First-principles data

| Compound | Symmetry | Functional | Bulk modulus [GPa] |
|---|---|---|---|
| Hg₂PBr | R3m | SevenNet-l3i5 (machine-learned potential) | 11 |